Computed values

Cs7O2I3 in Cmmm | G₀W₀@r²SCAN (with r²SCAN's spin-orbit coupling added) | calculated minimum direct band gap (G0W0+SOC) 2.56 eV | calculated G0W0+SOC direct–fundamental gap difference 0.00 eV
SrPb2(BO3)2 in P-3 | G₀W₀@r²SCAN (with r²SCAN's spin-orbit coupling added) | calculated minimum direct band gap (G0W0+SOC) 5.45 eV | calculated G0W0+SOC direct–fundamental gap difference 0.15 eV
ordered In0.75Al0.25P in P-43m | G₀W₀@r²SCAN (with r²SCAN's spin-orbit coupling added) | calculated minimum direct band gap (G0W0+SOC) 2.15 eV | calculated G0W0+SOC direct–fundamental gap difference 0.00 eV
Ag2CdSiTe2Se2 in C2 | G₀W₀@r²SCAN (with r²SCAN's spin-orbit coupling added) | calculated minimum direct band gap (G0W0+SOC) 1.31 eV | calculated G0W0+SOC direct–fundamental gap difference 0.00 eV
PS2 in P2_1 | G₀W₀@r²SCAN | calculated minimum direct band gap (G0W0+SOC) 2.76 eV | calculated G0W0+SOC direct–fundamental gap difference 0.00 eV
RbTlSiS3 in C2/m | G₀W₀@r²SCAN (with r²SCAN's spin-orbit coupling added) | calculated minimum direct band gap (G0W0+SOC) 4.13 eV | calculated G0W0+SOC direct–fundamental gap difference 0.22 eV
AgZnGaTe3 in C222_1 | G₀W₀@r²SCAN (with r²SCAN's spin-orbit coupling added) | calculated minimum direct band gap (G0W0+SOC) 1.35 eV | calculated G0W0+SOC direct–fundamental gap difference 0.00 eV
YBiO4 in P2/c | G₀W₀@r²SCAN (with r²SCAN's spin-orbit coupling added) | calculated minimum direct band gap (G0W0+SOC) 2.34 eV | calculated G0W0+SOC direct–fundamental gap difference 0.06 eV
LuZnGaO4 in R3m | G₀W₀@r²SCAN (with r²SCAN's spin-orbit coupling added) | calculated minimum direct band gap (G0W0+SOC) 4.50 eV | calculated G0W0+SOC direct–fundamental gap difference 0.03 eV
Mg2CdTeSe2 in Cmc2_1 | G₀W₀@r²SCAN (with r²SCAN's spin-orbit coupling added) | calculated minimum direct band gap (G0W0+SOC) 3.28 eV | calculated G0W0+SOC direct–fundamental gap difference 0.00 eV
Pb2OSe in P2_1/m | G₀W₀@r²SCAN (with r²SCAN's spin-orbit coupling added) | calculated minimum direct band gap (G0W0+SOC) 2.04 eV | calculated G0W0+SOC direct–fundamental gap difference 0.00 eV
cadmium silicon phosphide in I-42d | G₀W₀@r²SCAN (with r²SCAN's spin-orbit coupling added) | calculated minimum direct band gap (G0W0+SOC) 2.10 eV | calculated G0W0+SOC direct–fundamental gap difference 0.00 eV
AgAl3As2Te2 in P-4m2 | G₀W₀@r²SCAN (with r²SCAN's spin-orbit coupling added) | calculated minimum direct band gap (G0W0+SOC) 1.88 eV | calculated G0W0+SOC direct–fundamental gap difference 0.04 eV
lithium scandate in R-3m | G₀W₀@r²SCAN | calculated minimum direct band gap (G0W0+SOC) 7.51 eV | calculated G0W0+SOC direct–fundamental gap difference 0.86 eV
ZnSb2O6 in P42/mnm | G₀W₀@r²SCAN (with r²SCAN's spin-orbit coupling added) | calculated minimum direct band gap (G0W0+SOC) 3.24 eV | calculated G0W0+SOC direct–fundamental gap difference 0.00 eV
Li2HfO3 in Cmmm | G₀W₀@r²SCAN (with r²SCAN's spin-orbit coupling added) | calculated minimum direct band gap (G0W0+SOC) 7.10 eV | calculated G0W0+SOC direct–fundamental gap difference 0.46 eV
monoclinic fergusonite lutetium niobate | G₀W₀@r²SCAN (with r²SCAN's spin-orbit coupling added) | calculated minimum direct band gap (G0W0+SOC) 5.78 eV | calculated G0W0+SOC direct–fundamental gap difference 0.09 eV
AgCd2InS4 in I-42m | G₀W₀@r²SCAN (with r²SCAN's spin-orbit coupling added) | calculated minimum direct band gap (G0W0+SOC) 1.84 eV | calculated G0W0+SOC direct–fundamental gap difference 0.00 eV
ZnIn2SnP4 in I-42m | G₀W₀@r²SCAN (with r²SCAN's spin-orbit coupling added) | calculated minimum direct band gap (G0W0+SOC) 1.51 eV | calculated G0W0+SOC direct–fundamental gap difference 0.00 eV
La3ScO6 in R-3 | G₀W₀@r²SCAN (with r²SCAN's spin-orbit coupling added) | calculated minimum direct band gap (G0W0+SOC) 6.48 eV | calculated G0W0+SOC direct–fundamental gap difference 0.00 eV
MgZnTeSe in R3m | G₀W₀@r²SCAN (with r²SCAN's spin-orbit coupling added) | calculated minimum direct band gap (G0W0+SOC) 2.83 eV | calculated G0W0+SOC direct–fundamental gap difference 0.00 eV
γ-indium(III) selenide | G₀W₀@r²SCAN (with r²SCAN's spin-orbit coupling added) | calculated minimum direct band gap (G0W0+SOC) 2.17 eV | calculated G0W0+SOC direct–fundamental gap difference 0.00 eV
BiInSe3 in R3m | G₀W₀@r²SCAN (with r²SCAN's spin-orbit coupling added) | calculated minimum direct band gap (G0W0+SOC) 0.81 eV | calculated G0W0+SOC direct–fundamental gap difference 0.06 eV
rhombohedral yttrium oxyfluoride in R-3m | G₀W₀@r²SCAN (with r²SCAN's spin-orbit coupling added) | calculated minimum direct band gap (G0W0+SOC) 7.62 eV | calculated G0W0+SOC direct–fundamental gap difference 0.00 eV
Zr2N2Se in P63/mmc | G₀W₀@r²SCAN (with r²SCAN's spin-orbit coupling added) | calculated minimum direct band gap (G0W0+SOC) 2.40 eV | calculated G0W0+SOC direct–fundamental gap difference 1.22 eV
MgCdZn2S4 in I-4 | G₀W₀@r²SCAN (with r²SCAN's spin-orbit coupling added) | calculated minimum direct band gap (G0W0+SOC) 3.70 eV | calculated G0W0+SOC direct–fundamental gap difference 0.00 eV
MgScO(BO3) in Pnma | G₀W₀@r²SCAN | calculated minimum direct band gap (G0W0+SOC) 7.79 eV | calculated G0W0+SOC direct–fundamental gap difference 0.00 eV
Cd2Sn3O8 in P4332 | G₀W₀@r²SCAN (with r²SCAN's spin-orbit coupling added) | calculated minimum direct band gap (G0W0+SOC) 3.51 eV | calculated G0W0+SOC direct–fundamental gap difference 0.02 eV
KScSi2O6 in C2/c | G₀W₀@r²SCAN | calculated minimum direct band gap (G0W0+SOC) 8.64 eV | calculated G0W0+SOC direct–fundamental gap difference 0.12 eV
ZnAl2GeN4 in I-42m | G₀W₀@r²SCAN (with r²SCAN's spin-orbit coupling added) | calculated minimum direct band gap (G0W0+SOC) 4.65 eV | calculated G0W0+SOC direct–fundamental gap difference 0.02 eV
wurtz-kesterite Ag2ZnSiS4 | G₀W₀@r²SCAN (with r²SCAN's spin-orbit coupling added) | calculated minimum direct band gap (G0W0+SOC) 3.19 eV | calculated G0W0+SOC direct–fundamental gap difference 0.10 eV
MgCdGe2P4 in I-4 | G₀W₀@r²SCAN (with r²SCAN's spin-orbit coupling added) | calculated minimum direct band gap (G0W0+SOC) 2.28 eV | calculated G0W0+SOC direct–fundamental gap difference 0.04 eV